DFT results

Formula	System	Theory	Remark	Result
H-elimination step cyclo[CH2CH2CH2CH2CH2]* → cyclo[CH2CH2CH2CH2CH]* + H* on an Ir(111) slab	-	rev-vdW-DF2	-	d(C–H) at the transition state for the bond being cleaved 1.57 Å; imaginary frequency of the transition state (magnitude, rigid slab) 804 1/cm; net atomic Bader charges summed over the adsorbate in the transition state 0.10 e; ZPVE correction to the forward barrier height -0.09 eV
surface reaction CH3CH2C(O)CHCHCHCH(ads) + O(ads) → CH3CH2C(O)CHCHCCH(ads) + OH(ads) on Mo(110)	-	rev-vdW-DF2	-	d(C–H) at the transition state for the bond being cleaved 1.54 Å; H–O distance in the transition state, forming bond 1.29 Å; imaginary frequency of the transition state (magnitude, rigid slab) 1572 1/cm; net atomic Bader charges summed over the adsorbate in the transition state -3.06 e; ZPVE correction to the forward barrier height -0.18 eV
reaction Ru(C2H5)Cp(CO)2* → Ru(CH3CH)Cp(CO)2* + H* on Ru(10-15)	-	rev-vdW-DF2	-	d(C–H) at the transition state for the bond being cleaved 1.44 Å; imaginary frequency of the transition state (magnitude, rigid slab) 612 1/cm; net atomic Bader charges summed over the adsorbate in the transition state -0.93 e; ZPVE correction to the forward barrier height -0.06 eV
decomposition of surface-bound CH3CO to surface-bound CH2CO and hydrogen adatom on Ni(111)	-	rev-vdW-DF2	-	d(C–H) at the transition state for the bond being cleaved 1.57 Å; imaginary frequency of the transition state (magnitude, rigid slab) 904 1/cm; net atomic Bader charges summed over the adsorbate in the transition state -0.54 e; ZPVE correction to the forward barrier height -0.15 eV
elementary step Ti(C2H5)I3* → Ti(C2H4)I3* + H* on the Al-terminated (110) surface of γ-TiAl	-	rev-vdW-DF2	further bonds break past the saddle	d(C–H) at the transition state for the bond being cleaved 1.60 Å; imaginary frequency of the transition state (magnitude, rigid slab) 405 1/cm; net atomic Bader charges summed over the adsorbate in the transition state -1.38 e; ZPVE correction to the forward barrier height -0.12 eV
the reaction Ni(dmap)2* → Ni(CH3N(CH3)CHCH(CH3)O)(dmap)* + H* on Si-terminated NiSi2(111)	dmap: 1-dimethylamino-2-propoxide	rev-vdW-DF2	-	d(C–H) at the transition state for the bond being cleaved 2.17 Å; imaginary frequency of the transition state (magnitude, rigid slab) 193 1/cm; net atomic Bader charges summed over the adsorbate in the transition state -0.78 e; ZPVE correction to the forward barrier height -0.22 eV
the reaction CHCHCH* → CHCHC* + H* on Rh(211)	-	rev-vdW-DF2	-	d(C–H) at the transition state for the bond being cleaved 1.43 Å; imaginary frequency of the transition state (magnitude, rigid slab) 492 1/cm; net atomic Bader charges summed over the adsorbate in the transition state -0.45 e; ZPVE correction to the forward barrier height -0.15 eV
surface reaction CH3C(CH3)N(ads) + O(ads) → CH3C(CH2)N(ads) + OH(ads) on Co(0001)	-	rev-vdW-DF2	-	d(C–H) at the transition state for the bond being cleaved 1.50 Å; H–O distance in the transition state, forming bond 1.16 Å; imaginary frequency of the transition state (magnitude, rigid slab) 1177 1/cm; net atomic Bader charges summed over the adsorbate in the transition state -1.33 e; ZPVE correction to the forward barrier height -0.14 eV